A (100)-oriented surface of ordered Hf$_{0.5}$Ti$_{0.5}$O$_{2}$ in C2/m (15.4 Å thin film) was studied in GGA-PBEsol, where its electron affinity equals 3.91 eV.
A (010)-oriented surface of GeSi$_{2}$N$_{4}$ in P2$_{1}$/m (4.4 Å thin film) was studied in DFT-LDA, where its electron affinity equals 5.45 eV.
A (11$\bar{2}$0)-oriented surface of ordered In$_{0.2}$Ga$_{0.8}$Sb in R3m (4.4 Å thin film) was studied in GGA-PBEsol, where its electron affinity equals 3.89 eV.
A (001)-oriented surface of karrooite (magnesium dititanate) (15.0 Å thin film) was studied in PBEsol+U, where its electron affinity equals 3.06 eV.
Within GGA-PBE, a (010)-oriented surface of aluminum(III) oxide in Pnnm (9.7 Å thin film) is found to have an electron affinity of 4.22 eV. In experiments on Al2O3 (amorphous), the electron affinity is 3 eV.
A (010)-oriented surface of ordered GeS$_{0.5}$Te$_{0.5}$ in Cm (8.1 Å thin film) was studied in MS2, where its electron affinity equals 4.08 eV.
A nitrogen-on-oxygen substitution (site 3 of 3) in a sheet of SbAsO$_{4}$ (1 out of 16) was studied in PBEsol+D3, where its electron affinity equals 5.46 eV.
Within PBE0+D4, the (11-20) surface of CuPt-ordered InGaSb2 in R3m (11.2 Å film) is found to have an electron affinity of 3.51 eV.